Crystal; System; Theory; Remark; Result
reaction Al(CH3)3* → Al(CH3)2* + CH3* on Al-terminated RuAl(100) precovered with 2.8 CH3 per nm²; surface cell area 1.07 nm²; optB88-vdW//rev-vdW-DF2; the same calculation in rev-vdW-DF2 missed its lab check on clean surfaces' barriers; "activation barrier from the adsorbed reactant 0.96 eV; energy of the transition state relative to the gas-phase reactant -0.64 eV; energy of the transition state less that on the clean surface, both relative to the gas -0.08 eV"
the reaction Ru(CH3C(O)CHC(CH2)O)(acac)* → Ru(acac)* + CH3C(O)CHC(CH2)O* on Ru(10-15); acac: acetylacetonate; r2SCAN+rVV10//rev-vdW-DF2; the same calculation in rev-vdW-DF2 missed its lab check; activation barrier from the adsorbed reactant 1.09 eV
CH₃N(ads) → CH₃(ads) + N(ads) on NiSi(111) with mixed Ni/Si termination; -; rev-vdW-DF2; this method missed its lab check; activation barrier from the adsorbed reactant 2.15 eV
bond scission of adsorbed BBB that gives B2* and B* on molybdenum (321); -; RPBE//rev-vdW-DF2; -; activation barrier from the adsorbed reactant 1.16 eV
breakup of surface-bound SiH₂N(CH₃)₂ into an adsorbed SiHN(CH₃)₂ fragment and one hydrogen adatom on the scandium/silicon-terminated (010) face of ScSi (c the shortest axis, b the longest); -; RPBE//rev-vdW-DF2; the program warned about an electronic state; activation barrier from the adsorbed reactant 0.45 eV
bond scission of adsorbed CHCCHC that gives CCHCC* and H* on iridium (211); -; optB88-vdW//rev-vdW-DF2; the same calculation in rev-vdW-DF2 missed its lab check; activation barrier from the adsorbed reactant 1.13 eV
splitting of adsorbed C2 into 2 adsorbed carbon atoms on the (110) face of CoAl terminated by aluminum and cobalt; -; RPBE//rev-vdW-DF2; "the program warned about an electronic state; the saddle has no imaginary mode on a rigid slab; the surface itself rearranges"; activation barrier from the adsorbed reactant 1.53 eV
the reaction WOF3* → WOF2* + F* on W(110); -; r2SCAN+rVV10//rev-vdW-DF2; the same calculation in rev-vdW-DF2 missed its lab check; activation barrier from the adsorbed reactant 0.82 eV
decomposition of adsorbed Al(CH₂CHCH₂)(C₂H₅)₂ to adsorbed Al(CH₂CHCH₂)(C₂H₅) and adsorbed C₂H₅ on Al/Rh-terminated RhAl(110); -; optB88-vdW//rev-vdW-DF2; the same calculation in rev-vdW-DF2 missed its lab check; "activation barrier from the adsorbed reactant 0.11 eV; energy of the transition state relative to the gas-phase reactant -2.14 eV"
reaction cyclo[CH(SiH)CHCHCHCH]* → cyclo[CH(Si)CHCHCHCH]* + H* on Si-terminated C49-TiSi2(021) (axes a < c < b); -; RPBE//rev-vdW-DF2; -; activation barrier from the adsorbed reactant 0.41 eV
elementary step CNH₂* → NH₂* + C* on Al-terminated θ-phase CuAl₂(001); -; r2SCAN+rVV10//rev-vdW-DF2; the same calculation in rev-vdW-DF2 missed its lab check; activation barrier from the adsorbed reactant 0.88 eV
decomposition of surface-bound SiI₂N(CH₃)₂ to surface-bound N(CH₃)₂ and SiI₂ on silicon-terminated tetragonal WSi₂(112); -; RPBE//rev-vdW-DF2; -; activation barrier from the adsorbed reactant 0.09 eV